Calculated properties

hexagonal RbMgF$_3$ (P6$_3$/mmc), +2.4% biaxial strain in the (0001) plane / PBEsol / energy difference ΔE with respect to the unstrained lattice 5.041 meV per atom / average of the two in-plane principal stresses (tension taken as positive) 2.710 GPa
C (Fd-3m), +5.4% shear strain between [110] and [001] / PBEsol / energy difference ΔE with respect to the unstrained lattice 29.52 meV per atom / τ$_{shear}$ 31.11 GPa
ordered W$_{0.5}$Mo$_{0.5}$O$_3$, two-dimensional (2D) nanosheet, +4.5% biaxial strain in its plane / PET-OMat-S (machine-learned potential) / energy difference ΔE with respect to the unstrained lattice 44.50 meV per atom / mean in-plane stress (σ$_{xx}$ + σ$_{yy}$)/2 (negative in compression) 7.003 N/m
Al1 La1 O3 (Imma), -1% biaxial strain in the (001) plane / PET-OMat-S (machine-learned potential) / energy difference ΔE with respect to the unstrained lattice 2.777 meV per atom / average of the two in-plane principal stresses (tension taken as positive) -4.075 GPa
beta-cristobalite SiO$_2$ (Fd-3m), -2.4% uniaxial strain along [111] / LDA / energy difference ΔE with respect to the unstrained lattice 6.220 meV per atom / uniaxial tensile stress (negative in compression) -4.765 GPa
Se (P3$_1$21), -2.4% biaxial strain in the (0001) plane, other dimensions held / SevenNet-l3i5+D3(BJ) (machine-learned potential) / energy difference ΔE with respect to the unstrained lattice 5.695 meV per atom / average of the two in-plane principal stresses (tension taken as positive) -1.630 GPa
La2IrAuSi2 (Imm2), -1.5% uniaxial strain along [100] / PET-OMAD-S (machine-learned potential) / energy difference ΔE with respect to the unstrained lattice 0.895 meV per atom / uniaxial tensile stress (negative in compression) -0.805 GPa
In1 N3 Y2 (P-3m1), +2% uniaxial strain along [0001], other dimensions held / PET-OMAD-S (machine-learned potential) / energy difference ΔE with respect to the unstrained lattice 4.931 meV per atom / uniaxial tensile stress (negative in compression) 5.772 GPa
ordered Ga$_{0.5}$In$_{0.5}$N (R-3m), -3.6% biaxial strain in the (0001) plane, other dimensions held / PET-MAD-S 1.6 (machine-learned potential) / energy difference ΔE with respect to the unstrained lattice 53.12 meV per atom / average of the two in-plane principal stresses (tension taken as positive) -23.44 GPa
Li5PS4Cl2 (Amm2), +1.5% uniaxial strain along [010], other dimensions held / rev-vdW-DF2 / energy difference ΔE with respect to the unstrained lattice 0.688 meV per atom / uniaxial tensile stress (negative in compression) 0.798 GPa
Al1 As2 Ga2 Sb1 (Cm), +1.5% shear strain between [001] and [010] / PET-MAD-S 1.6 (machine-learned potential) / energy difference ΔE with respect to the unstrained lattice 0.549 meV per atom / τ$_{shear}$ 0.492 GPa
La3 Nb1 O7 (Cmcm), +1% biaxial strain in the (001) plane / PET-OMat-S+D3(BJ) (machine-learned potential) / energy difference ΔE with respect to the unstrained lattice 2.368 meV per atom / average of the two in-plane principal stresses (tension taken as positive) 2.415 GPa
Li2 Se2 V1 (Fmm2), -1% biaxial strain in the (001) plane / PET-OMat-S (machine-learned potential) / energy difference ΔE with respect to the unstrained lattice 0.841 meV per atom / average of the two in-plane principal stresses (tension taken as positive) -0.650 GPa
Al2 N1 P1 (R3m), +1.5% biaxial strain in the (0001) plane, other dimensions held / revPBE / energy difference ΔE with respect to the unstrained lattice 5.142 meV per atom / average of the two in-plane principal stresses (tension taken as positive) 3.406 GPa
rock-salt PbS, -1.5% uniaxial strain along [001] / PET-OMat-S (machine-learned potential) / energy difference ΔE with respect to the unstrained lattice 2.461 meV per atom / uniaxial tensile stress (negative in compression) -1.995 GPa
ordered Sc$_{0.5}$Al$_{0.5}$N (P4/mmm), +2% biaxial strain in the (110) plane / PET-OMat-S (machine-learned potential) / energy difference ΔE with respect to the unstrained lattice 9.987 meV per atom / average of the two in-plane principal stresses (tension taken as positive) 7.545 GPa